DFT results

With r²SCAN, we obtain for neutral Li(i) in Al5InN5P (Cm, No. 8) (36 atoms per supercell) a calculated largest gap near EF of 0.428 eV and a calculated HOMO-LUMO energy gap ΔEHL of 0.000 eV.
With r²SCAN, we obtain for Al2Hf8C3N3 (P-3m1, No. 164) a lattice parameter along the a axis of 3.247 Å and a cell length c of 24.69 Å.
With vdW-DF2, we obtain for a two-dimensional (2D) nanosheet of ReMoS3Te (Pm, No. 6) (1 layer thick) (remark: doubtful: it includes the strain energy of another functional's geometry) a heat of formation of -0.29 eV atom⁻¹.
Calculations on a slab model of the (001) surface of AlLaGe2 (around 7 Å in thickness, indices relative to the ordered structure's axes, outermost Al exchanged for Cu) with vdW-DF-C09 (remark: doubtful) yield an E_vac − EF of 3.91 eV.
With r2SCAN+D3(BJ)-ATM, we obtain for Sn2Sc6N(1 1 1) surface (Fm-3m, No. 225) (t_film = 5.1 Å) an E_vac − EF of 3.88 eV.
Calculations on Ga4Ca (I4/mmm, No. 139) with BEEF-vdW yield an average DOS within approximately ±0.2 eV of the Fermi level of 0.208 states/eV per atom.
With GGA-PBEsol, we obtain for Bi2AgSe3Cl(0 1 0) surface (P21/m, No. 11) (t_film = 4.1 Å) a ⟨dNN⟩ of 2.600 Å, a height difference between the highest and lowest nuclei in the film of 3.260 Å and a minimum nearest-neighbour distance of 2.557 Å.
Calculations on N(P) in a sheet of CrPO5 (site fraction 1/4) with HSE06 yield a calculated largest gap near EF of 3.454 eV, a calculated HOMO-LUMO energy gap ΔEHL of 3.454 eV, a total spin moment per cell of 4 Bohr magnetons and a highest spin moment of any atom of 0.933 Bohr magnetons.
With vdW-DF-cx, we obtain for SnNbS3Se (P3m1, No. 156) an average DOS within approximately ±0.4 eV of the Fermi level of 0.356 states/eV per atom.
In the lab, Fe8N (I4/mmm) shows a saturation moment per atom of 2.7 μB (apparent average per Fe atom). Calculations on α″-Fe8N with GGA-PBEsol yield a net magnetization of 2.02 μB/atom.
With PET-MAD-S 1.6 (machine-learned potential), we obtain for neutral V(P) in CuMgPI (Pmm2, No. 25) (32-site supercell, all Δμ = 0 relative to the elemental phases) a formation enthalpy of 0.47 eV.
With BEEF-vdW, we obtain for Cl substituting for O (4-fold site) in Mg2BiVO6 (Cmcm) (1 in 24) a total spin moment per cell of 1 Bohr magnetons and a highest spin moment of any atom of 0.410 Bohr magnetons.
Calculations on the (010) surface of Cs6AlSb3 (P21/m) (12.9 Å film) with GGA-PBEsol yield a specific surface energy of 0.24 J/m².
Calculations on Sn(Co) in CoScCa3O6 (R-3c, No. 167) (site fraction 1/4) with PBE0 yield a calculated largest gap near EF of 3.647 eV, a calculated HOMO-LUMO energy gap ΔEHL of 0.000 eV, a total spin moment per cell of 1 Bohr magnetons and a highest spin moment of any atom of 0.570 Bohr magnetons.
With r2SCAN+D3(BJ)-ATM, we obtain for neutral V(P) in BeGePAs (I212121, No. 24) (64 atoms per supercell) a total spin moment per cell of 1 Bohr magnetons and a highest spin moment of any atom of 0.131 Bohr magnetons.
Calculations on neutral He(i) in Ir3B2 (Fdd2, No. 43) (iridium-rich, 30 atoms/cell) with LDA (remark: doubtful: it includes the strain energy of another functional's geometry) yield a formation enthalpy of 3.38 eV.
Calculations on LuYO3(11-20) surface (R3c, No. 161) (t_film = 8.5 Å) with GGA-PBEsol yield an electron affinity (EA) of 2.36 eV.
With r2SCAN+D3(BJ), we obtain for neutral V(Zr) in ZrCdF6 (Fm-3m, No. 225) (32-site supercell, all Δμ = 0 relative to the elemental phases) a formation enthalpy of 24.76 eV.
Calculations on Sn3SeTe2(11-20) surface (P-3m1, No. 164) (t_film = 8.7 Å) with HSE06 yield an electron affinity (EA) of 3.75 eV.
With MACE-MPA-0 (machine-learned potential), we obtain for As(Sn) (site 2 of 2) in Sn3Ru4Sc (I4/mmm, No. 139) (site fraction 1/12) a ΔE_sub of 0.27 eV.
Calculations on AgCsTeCl6(11-20) surface (P312, No. 149) (t_film = 6.9 Å) with HISS (remark: doubtful: it includes the strain energy of another functional's geometry) yield a specific surface energy of 0.08 J/m².
With LDA, we obtain for Bi4CuTe7 (P-3m1, No. 164) an average DOS within approximately ±0.4 eV of the Fermi level of 0.431 states/eV per atom.
Calculations on Sn2Nb(1 0 1) surface (I4/mcm, No. 140) (t_film = 10.8 Å) with r²SCAN yield a specific surface energy of 1.00 J/m².
Calculations on Ni substituting for Zn in CsYZnTe3 (Cmcm) (1 in 6) with r²SCAN yield a total spin moment per cell of 2 Bohr magnetons and a highest spin moment of any atom of 1.323 Bohr magnetons.